DFT results

## SrPb2SnTe3S (Pm, No. 6)
r2SCAN results
theoretical Eg: 0.9 eV

## CuGeF6 (P-3, No. 147)
BEEF-vdW results
remark: doubtful: it includes the strain energy of another functional's geometry
energy relative to the R-3 ordering: 167.8 meV per atom